DFT results

At the r²SCAN+rVV10 level, a freestanding (101)-oriented Hf0.5Zr0.5O2 thin film 8 cation layers thick, cut from the ferroelectric orthorhombic Pca2_1 phase (P_s along c, interleaved Hf and Zr atomic layers, each surface carrying 3 H2O and the positive one donating 1 H⁺ to the negative one, counts per 37 Å² cell) (remark: not checked against measurements) shows an average Bader charge q_B of H2O attached to 1 cation on the negatively polarised face of 0.00 e.